First-principles data

Formula  Symmetry  Method  Result
As1 B5 Ni12  Immm, no. 71  DFT (r2SCAN)  colour CIELAB (L*) 81; colour CIELAB (a*) -2; colour CIELAB (b*) 5; colour CIELAB (C*) 6
Pd6GaTe  P4/mmm  DFT (r2SCAN)  electrons per atom (filled shells, Te 5s) 1.8; band centre from the Fermi level (filled shells, Te 5s) -12.45 eV; electrons per atom (filled shells, Te 5p) 3.8; band centre from the Fermi level (filled shells, Te 5p) -5.47 eV